Calculated properties

ScTiCo2 in P4/mmm
functional: DFT (r2SCAN)
remark: doubtful
atomic volume: 14 Å3/atom

Sc4CSe3 in Cmmm
functional: hybrid DFT (HSE06)
bulk modulus B: 99 GPa

NaNiO2(100) in Pmmn, 8.4 Å film
functional: hybrid DFT (HSE06)
max. atomic spin moment ms: 1.593 μ_B

BeZn3Te4(100) in I-42m, 11.9 Å film
functional: hybrid DFT (HSE06)
computed energy band gap: 1.8 eV

ZnO in F-43m, H substituting for O, 1 in 16
functional: DFT (r2SCAN)
length of lattice vector a: 4.570 Å
mean dopant-site bond length (CN = 4): 2.021 Å
atomic volume change ΔΩ/Ω0: 0.489 %

Hf3Se2Te4 in P3m1, neutral Se vacancy (site 1 of 2), 36-atom cell
functional: rev-vdW-DF2
remark: doubtful
density of states within about 0.4 eV of the Fermi energy: 0.346 states/eV per atom

V4W5 in C2/m
functional: DFT-PBEsol
density of states within about 0.2 eV of the Fermi energy: 0.666 states/eV per atom
isotropic shear modulus μ (Hill approximation): 96.24 GPa
Young's modulus (Voigt–Reuss–Hill average): 257.7 GPa
Hill-averaged Poisson ratio: 0.339
speed of sound (longitudinal, polycrystalline): 5.240 km/s
shear sound speed (polycrystalline): 2.587 km/s

Hf3Mo2Pd in Cmmm, (010) surface, 6.9 Å film
functional: DFT (r2SCAN)
vacuum work function: 4.5 eV